DFT results

tetragonal AuThN [P4/nmm, no. 129] was studied in DFT (r2SCAN), where its E_f equals -1.43 eV/atom.
Within r2SCAN+D4, trigonal Ge₂Br [P-3m1, no. 164] is found to have an E_f of -0.27 eV/atom.
Within DFT (r2SCAN), hexagonal WRh₃ [P6₃/mmc, no. 194] is found to have an E_f of -0.28 eV/atom.
hexagonal Mg₂CrB₆ [P6/mmm, no. 191] was studied in DFT (r2SCAN), where its E_f equals -0.24 eV/atom.
Li4SiO4 [P42/m] was studied in DFT (r2SCAN), where its E_f equals -2.53 eV/atom. In experiments on Li4SiO4 (P21/m), the formation enthalpy is -556.9 kcal/mol (298 K).
Within DFT (r2SCAN), β-V₂O₅ is found to have an E_f of -2.45 eV/atom. Experiment gives V2O5 (Pmmn) a formation enthalpy of -1556 kJ/mol (298 K).
Within r2SCAN+rVV10, monoclinic Na₂Tl₂SiSe₄ [C2/c, no. 15] is found to have an E_f of -0.82 eV/atom.
ε-Fe₃C was studied in DFT (r2SCAN), where its E_f equals 0.15 eV/atom. In the lab, Fe3C (orthorhombic, Pnma) shows a formation enthalpy of 24 kJ/mol.